Simulation summary

| Crystal | Space group | Case | Functional | Result |
|---|---|---|---|---|
| huebnerite manganese tungstate (010) | - | - | r2SCAN+U | energy of adsorption E$_{ad}$ of H bound to an anion 0.11 eV |
| Fe$_4$Ni intermetallic | Fmmm | - | r2SCAN+rVV10 | shear modulus 59 GPa; elastic modulus 159 GPa |
| LaMo6Se4S4 | P1 | - | r2SCAN+rVV10 | V/N 19.8 A^3/atom |
| scandium sulfide Sc$_2$S | P4/nmm | - | PBEsol | bulk modulus K 77 GPa |
| Zn$_3$SeS$_2$ | Cc | - | a calculation of effective masses (r2SCAN on HSE06's structure, without spin-orbit coupling) | absolute CBM offset between spin channels 0.00 eV; energy separation to the next conduction band at the CBM 1.19 eV; minimum VB1–VB2 splitting over states near the VBM 0.00 eV; effective hole mass m$_h$* along the direction of smallest mass 0.51 m₀; hole effective mass in the heaviest direction 1.04 m₀; splitting between the spin-up and spin-down valence band maxima 0.00 eV |
| NiVO4 | C2/m | - | r2SCANh | ΔH$_f$ -1.90 eV per atom |
| magnesium aluminum chromium sulfide Mg$_2$AlCr$_3$S$_8$ | R$\bar{3}$m | (01$\bar{1}$2)-oriented surface | the study of adsorption in HSE06 (starting from r2SCAN's structures) | C adsorption energy (HSE06) 5.03 eV |
| lithium tantalum oxide Li$_5$TaO$_5$ | C2/m | - | HSE06 | calculated E$_g$^dir 5.52 eV |
| monoclinic wolframite scandium niobate | - | Mg$_{Sc}$ | r2SCAN, against HSE06's band edges | donor ionization energy ΔE$_D$ from the conduction band edge 4.35 eV; min(E$_T$ − E$_V$, E$_C$ − E$_T$) for the deepest defect level 0.94 eV; E$_A$ − E$_V$ 0.94 eV |
| ordered MgSn$_{0.5}$Ge$_{0.5}$P$_2$ | I$\bar{4}$ | Li$_{Mg}$ | r2SCAN, against HSE06's band edges | donor ionization energy ΔE$_D$ from the conduction band edge 2.18 eV; min(E$_T$ − E$_V$, E$_C$ − E$_T$) for the deepest defect level 0.09 eV; E$_A$ − E$_V$ 0.09 eV |
| sodium strontium niobium oxide NaSr$_2$Nb$_2$O$_7$ | I4/mmm | V$_{O}$[0] | r2SCAN | vacancy-induced change in total magnetic moment 0.03 Bohr magnetons |
| ZrGeTe$_4$ | Cmc2$_1$ | - | r2SCAN+D4 | bulk modulus K 25 GPa |
| platinum(II) oxide (PtO) | P4$_2$/mmc | (211)-oriented surface | r2SCAN | E$_{vac}$ − E$_F$ 5.93 eV |
| potassium praseodymium molybdenum oxide KPrMo$_2$O$_8$ | C2/c | - | HSE06 | ΔH$_f$ -2.41 eV per atom |
| BaPt$_2$SnBi intermetallic | P2$_1$/m | - | r2SCAN | ΔH$_f$ -0.79 eV per atom |
| NbMo4 | C2/m | - | r2SCAN | ΔH$_f$ -0.06 eV per atom |